W3MoO12 (Pmm2), +1.5% uniaxial strain along [010] / SevenNet-0 (machine-learned potential) / volume: 14.5 A^3/atom